First-principles data

compound	space group	system	theory	result
Mg2SeTe	No. 166	-	PBEsol	calculated lowest direct band-gap energy E_dir 1.328 eV
(10-10)-oriented Ca2Pd surface	No. 189	20.5 Å film	r2SCAN	average nearest-neighbor distance 2.982 angstrom; film thickness measured between the outermost atomic centers 19.46 angstrom; shortest interatomic contact 2.758 angstrom
(1 1 0)-oriented NbAuAl surface	No. 107	8.4 Å film	HSE06	calculated band gap E_g 0.00 eV
Sc6PtSe2	No. 189	-	HSE06	mean density of states in a window of roughly ±0.4 eV centred on E_F 0.745 states/eV per atom